First-principles data

When the RuO4 + SiH2Cl2 → RuO3(SiH2ClO)Cl addition transition state in the gas phase (singlet pathway) is calculated with ωB97X-D3(BJ), the breaking Si–Cl bond length is 2.27 Å, the order of the breaking silicon-chlorine bond from Mayer analysis is 0.74, the Ru-Cl distance (forming bond) is 2.78 Å, the MBO of the forming Ru–Cl bond is 0.42, the Si-O distance (forming bond) is 1.89 Å and the MBO of the forming Si–O bond is 0.57.

We ran ωB97X-D3(BJ) on the SiH2Cl2 + (CH3)2NNH2 → SiH2ClNHN(CH3)2 + HCl TS (protolysis, gas phase) (singlet pathway) and found that its breaking Si–Cl bond length is 3.04 Å, its order of the breaking silicon-chlorine bond from Mayer analysis is 0.20, its breaking H–N bond length is 1.16 Å, its order of the breaking hydrogen-nitrogen bond from Mayer analysis is 0.59, its Si-N distance (forming bond) is 1.82 Å and its MBO of the forming Si–N bond is 0.89.